Simulation summary

r2SCAN meta-GGA run on La2Bi9SnO2Se7 (Cm) finished: formation energy = -0.9 eV/atom
r2SCAN meta-GGA run on ScB3C3 (R-3c) finished: formation energy = -0.3 eV/atom
r2SCAN meta-GGA run on La4Y2O9 (C2/m), no spin finished: formation energy = -3.7 eV/atom
DFT (PBEsol) run on Rh7AsP3 (I4/mmm) finished: formation energy = -0.7 eV/atom
r2SCAN meta-GGA run on Ba2PdAs (P21/m) finished: formation energy = -0.9 eV/atom
r2SCAN+rVV10 run on InTe2 (P-3m1) finished: formation energy = -0.2 eV/atom
r2SCAN+rVV10 run on Sn7Te8 (P4/mmm) finished: formation energy = -0.2 eV/atom
HSE06 hybrid DFT run on MgZnSiO4 (Pnma) finished: formation energy = -2.5 eV/atom